{"compound": "isolated neutral Ar–Bi atom pair", "system": "zero of energy at infinitely separated atoms, lowest electronic state obtained", "method": "scalar-relativistic PBE0", "remark": "not checked against measurements; lacks spin-orbit coupling, which matters here", "interaction energy (1 Å apart) [eV]": 193.0, "interaction energy (1.1 Å apart) [eV]": 131.7, "interaction energy (1.2 Å apart) [eV]": 91.08, "interaction energy (1.3 Å apart) [eV]": 63.30, "interaction energy (1.4 Å apart) [eV]": 44.07, "interaction energy (1.5 Å apart) [eV]": 30.72}
{"compound": "isolated neutral Ag–In atom pair", "system": "zero of energy at infinitely separated atoms, lowest electronic state obtained", "method": "scalar-relativistic CCSD(T)", "remark": "not checked against measurements", "interaction energy (1.5 Å apart) [eV]": 30.12, "interaction energy (1.6 Å apart) [eV]": 18.83, "interaction energy (1.8 Å apart) [eV]": 6.673, "interaction energy (2 Å apart) [eV]": 1.477, "interaction energy (2.2 Å apart) [eV]": -0.718, "interaction energy (2.4 Å apart) [eV]": -1.589}
{"compound": "isolated neutral Rh–Pb atom pair", "system": "zero of energy at infinitely separated atoms, lowest electronic state obtained", "method": "scalar-relativistic Hartree-Fock", "remark": "not checked against measurements", "interaction energy (0.9 Å apart) [eV]": 490.9, "interaction energy (1 Å apart) [eV]": 312.8}
{"compound": "isolated neutral O–Bi atom pair", "system": "zero of energy at infinitely separated atoms, lowest electronic state obtained", "method": "scalar-relativistic PBE0", "remark": "not checked against measurements", "interaction energy (0.2 Å apart) [eV]": 10442.9, "interaction energy (0.25 Å apart) [eV]": 6498.1, "interaction energy (0.3 Å apart) [eV]": 4207.1, "interaction energy (0.35 Å apart) [eV]": 2845.9, "interaction energy (0.4 Å apart) [eV]": 2001.9, "interaction energy (0.45 Å apart) [eV]": 1447.4}